First-principles data

Q: What does HSE06 hybrid DFT give for Sr2BiSbV2O10 (#1)?
A: The excess enthalpy over a mechanical mixture of P-1 SrBiVO5 and P-1 SrSbVO5 is -2.721 meV atom⁻¹.